Simulation summary

At the HSE06 level, N_O with added H near the a-HfO2/a-In3GaZn2O8 interface (6.4 Å into the amorphous In3GaZn2O8 from interface 1) (remark: one site in one model; a metastable level; the passivant doesn't stay bonded at the defect; includes a wider rearrangement of the stack; its depth differs with its charge; this method missed its lab check) shows a trap energy ET − EV for the +6/+5 transition, with respect to the a-In3GaZn2O8 valence band of 1.09 eV.
At the HISS level, N_O with added H near the a-Al2O3/a-In3GaZn2O8 interface (6.9 Å into the amorphous In3GaZn2O8 from interface 1) (remark: one site in one model; a metastable level in HSE06; the same calculation in HSE06 missed its lab check) shows a trap energy ET − EV for the +1/0 transition, with respect to the a-In3GaZn2O8 valence band of 1.30 eV.